Q: What does HSE06 give for a Zr_La center in amorphous O-La-Si (18.2 at.% La and 18.2 at.% Si, balance O) (averaged over sites) (remark: this method failed its lab check; a learned potential made the glass)?
A: The (+/0) donor level above the valence band is 4.86 eV, the (+/0) donor level below the conduction band is 0.98 eV, the (0/-) acceptor level above the valence band is 4.90 eV, the (0/-) acceptor level below the conduction band is 0.93 eV, the (+/-) transition level above the valence band is 4.88 eV and the (+/-) transition level below the conduction band is 0.95 eV.